Simulation summary

Within PBEsol, Ti2WHfSi4 (space group Pmm2) is found to have an energy of formation of -0.42 eV per atom.